formula & theory & remark & result \\
\hline
Al(C2H5)2F* on Al-terminated Al3Ta(110) & rev-vdW-DF2 & - & Al-F bond length within the adsorbate 1.88 Å \\
AlH(CH3)F/RhAl(110) with mixed Al/Rh termination & rev-vdW-DF2 & - & Al-F bond length within the adsorbate 1.83 Å; Al-H bond length within the adsorbate 2.01 Å \\
Al(C2H5)2F adsorbed on Al-terminated RuAl(100) & rev-vdW-DF2 & - & Al-F bond length within the adsorbate 1.86 Å \\
Al(CH3)3F adsorbed on W(110) & rev-vdW-DF2 & a pose with a barely broken bond is lower; some starts fell apart, so it may be short-lived & Al-F bond length within the adsorbate 1.79 Å \\